First-principles data

GGA-PBEsol predicts that NbPd₆Zn (P4/mmm, no. 123) has a DOS within ~0.2 eV of EF of 0.473 states/eV per atom, a Voigt–Reuss–Hill shear modulus of 81.71 GPa, an isotropic Young's modulus in the Voigt–Reuss–Hill (VRH) scheme of 215.8 GPa, a single-crystal elastic constant C11 of 274.8 GPa, a single-crystal elastic constant C12 of 165.7 GPa and a single-crystal elastic constant C13 of 166.4 GPa.